Computed values

| Crystal | Symmetry | System | Theory | Result | experiment |
|---|---|---|---|---|---|
| O5Tl5V | I-4 | - | HSE06 | theoretical energy gap 2.27 eV | - |
| GeHgSr2 | Fm-3m | (3 2 1) face | r²SCAN | surface energy 0.66 J/m^2 | - |
| NPbZn2 | P63/mmc | - | r²SCAN | transport spin polarization (negative if minority spins dominate) 0.00 %; minimum directional plasma frequency 2.96 eV; ωp (maximum over directions) 6.64 eV; ρλ figure of merit 14.2 10⁻¹⁶ Ω m²; ρ × λ (best axis) 11.1 10⁻¹⁶ Ω m²; resistivity × electron MFP, worst axis 31.1 10⁻¹⁶ Ω m² | - |
| LiAgIn2Te4 | I-42m | temperature: 300 | r²SCAN | c-axis lattice thermal conductivity at room temperature from the Boltzmann transport equation with r2SCAN 2.03 W/(m·K) | - |
| HN3Zr4 | R3m | - | r²SCAN | bulk modulus B0 218 GPa | - |
| F4Gd4LaO8Te2Y3 | Amm2 | - | r²SCAN | enthalpy of formation -3.72 eV/atom | - |
| Zn3N2 | Ia-3 | - | r²SCAN | net magnetic moment μ 0.00 Bohr magnetons per atom | - |
| Ba3In2Se6Sr2 | R-3m | - | HSEsol | theoretical smallest direct gap 1.69 eV; theoretical density 5.18 g/cm3; ΔE vs. competing phases 48 meV/atom | - |
| Se3Sr | Pca21 | - | r2SCAN+rVV10 | r2SCAN-BTE phonon thermal conductivity at room temperature, maximised over all directions 0.59 W/(m·K) | - |
| Ag2GeMgTe4 | Pmn21 | - | HSE06 | theoretical energy gap 0.93 eV | - |
| GaPt4Zn3 | Pmmm | spin-orbit: if heavy | the Boltzmann equation for a metal (r2SCAN, scaled by Ziman's formula, with PBEsol's spin-orbit correction) | phonon-limited resistivity at 77 K from the Ziman formula (r2SCAN, including any spin-orbit correction) 1.21 μΩ cm | - |
| ZnPd3Se4 | P-43n | - | r²SCAN | theoretical density 7.29 g/cm3; ΔE vs. competing phases 20 meV/atom; cohesive energy 3.47 eV/atom | - |
| BiNb3NiO13Pb3 | Cc | - | r²SCAN | enthalpy of formation -2.12 eV/atom | - |
| F6NaNb2O5Ta | C2/c | (1 1 1) face | r²SCAN | surface energy 0.46 J/m^2 | - |
| AsSe3Tl3 | R3m | - | r2SCAN+rVV10 | enthalpy of formation -0.29 eV/atom | - |
| Mg2SiO4 | P-3m1 | - | r²SCAN | theoretical density 3.20 g/cm3; ΔE vs. competing phases 66 meV/atom; cohesive energy 5.79 eV/atom | Mg2SiO4 (forsterite, Pnma): density = 3.214 g/cm³ (298 K) |